Formula, Space group, System, Functional, Remark, Result
AlB2N3, "P3m1, #156", at a pressure of 4.5 GPa, HSE06+BSE, -, BSE refractive index at 589 nm 2.201
Hf3S5Se, Cm, -, rVV10, -, directional harmonic mean hole mass ⟨1/mh*⟩⁻¹ 0.635 m₀; Hill shear modulus 24.82 GPa; polycrystalline Young's modulus (Hill) 61.28 GPa; VRH Poisson's ratio 0.234
LaMn2SbAs, "Cmcm, #63", -, HISS, -, density of states within about 0.2 eV of the Fermi energy 0.239 states/eV per atom; spin polarization near the Fermi level -59.75 %; highest spin magnetic moment among all atomic sites 4.506 Bohr magnetons
TiTa3Si2, "Fmm2, #42", "+1.5% biaxial strain parallel to (001), zero out-of-plane strain", HSE06 hybrid DFT, -, lowest zone-centre optic mode frequency (negative when imaginary) 107.9 cm-1
Mg8SeSTe6, Pm, "+2% uniaxial strain along [010], other dimensions held", DFT (PBEsol), -, lowest zone-centre optic mode frequency (negative when imaginary) 40.80 cm-1
AlB5N6, "R3, #146", -, DFT (PBEsol), -, calculated band gap Eg 5.0 eV
Cu5Al, "P-62m, #189", -, PET-OMat-S (machine-learned potential), -, cell volume per atom 12 Å3/atom
Ti3Ta3C4Si2, "P3m1, #156", -, PET-OMAD-S (machine-learned potential), -, single-crystal elastic constant C44 170.9 GPa; VRH Poisson's ratio 0.253; polycrystalline longitudinal sound velocity 6.395 km/s; shear sound speed (polycrystalline) 3.679 km/s; Debye characteristic temperature from elastic data 528.0 K
SnHfSi2O8, "P2/m, #10", at the lattice parameters of SnGeSi2O8, HSE06 hybrid DFT, -, calculated minimum direct energy gap 3.961 eV
MoPtNi2, "I-4m2, #119", -, EAM (force field), without LO-TO splitting, maximum zone-center phonon frequency (no LO-TO splitting) 254 cm-1
Hg4SSeTe2, I-42m, -, PET-OMat-S+D3(BJ) (machine-learned potential), -, Hill shear modulus 8.59 GPa; polycrystalline Young's modulus (Hill) 24.20 GPa; single-crystal elastic constant C11 52.96 GPa; single-crystal elastic constant C12 40.48 GPa; single-crystal elastic constant C13 39.91 GPa; single-crystal elastic constant C33 52.14 GPa
CoNi2Si3P6, "C2, #5", -, LAK, doubtful: it includes the strain energy of another functional's geometry, excess enthalpy over a mechanical mixture of P-4m2 NiSiP2 and P-4m2 CoSiP2 3.083 meV per atom
Cu3Sn4, "C2/m, #12", -, DFT (PBEsol), -, E_f 0.0 eV atom⁻¹
K2SrCd2S4, "C2/m, #12", at the lattice parameters of K2SrZn2S4, r2SCAN meta-GGA, without LO-TO splitting, maximum zone-center phonon frequency (no LO-TO splitting) 324 cm-1
LaBi2O4Br, "P4/mmm, #123", uniaxially strained by +1.6% along [100], HSE06 hybrid DFT, -, calculated band gap Eg 2.0 eV
MgZn2S3, "P3m1, #156", at a pressure of 0.5 GPa, r2SCAN meta-GGA, -, ΔV/V -0.679 %